First-principles data

| Compound | Space group | Case | Method | Remark | Result |
|---|---|---|---|---|---|
| hexagonal graphite (C) | - | neutral F at an interstitial site, periodic cell with 48 atoms | DFT-PBE | doubtful: the moment doesn't fit the electron count, so bands are partly filled on this k-mesh | total magnetic moment per cell 0.556 Bohr magnetons; largest local spin magnetic moment μ_spin 0.055 Bohr magnetons |
| monoclinic WRuIr2O8 | P2/m | - | rSCAN | - | DOS near EF (about ±0.4 eV) 0.444 states/eV per atom |
| AuCuSn2 | - | (10-10) film, about 7 Å thick, with In for the outermost Sn | DFT-PBEsol | - | calculated band gap 0.00 eV |
| tetragonal TiVMnFe(110) | P4mm | 6.1 Å thick film | DFT-PBEsol | doubtful | calculated band gap 0.00 eV |